DFT results

According to r2SCAN meta-GGA, ScCuZnAsP (space group P3m1, no. 156) has a B_0 of 98 GPa. At the r2SCAN meta-GGA level, Nb7MoC8 (space group Fm-3m, no. 225) shows a ρ of 7.85 g/cc, a decomposition energy (negative if stable) of 43 meV/atom, a cohesive energy per atom of 7.51 eV/atom and a density of states at the Fermi level of 0.34 per eV per atom. According to r2SCAN meta-GGA, L11 PtCu (space group R-3m) has a ρ of 15.77 g/cc, a decomposition energy (negative if stable) of -24 meV/atom, a cohesive energy per atom of 4.97 eV/atom and a density of states at the Fermi level of 0.38 per eV per atom. When PtCu (rhombohedral mineral, R-3m) is measured, the density is 15.63 g/cm³ (calculated from X-ray cell). At the Boltzmann equation in PET-OMat, on a structure that the potential relaxed and DFT didn't level, HgNiO2 (space group R-3m, no. 166) (temperature: 300, grain: 50) shows an orientationally averaged κ_ph at T = 300 K from the BTE with MLIP force constants of 18.87 W/(m·K), a BTE-calculated κ_latt in the direction of easiest heat flow at 300 K (ML interatomic potential) of 28.51 W/(m·K), a LTC in the most thermally resistive direction at 300 K from the phonon Boltzmann equation with MLIP force constants of 14.04 W/(m·K), a MLIP-based Boltzmann-transport lattice thermal conductivity anisotropy (highest/lowest direction) at 300 K of 2.03, a MLIP-BTE average κ_lat at 300 K with no isotope scattering of 19.31 W/(m·K) and an average phonon linewidth as a percentage of frequency at 300 K from a BTE calculation with a machine learning potential (MLP) of 1.62 %.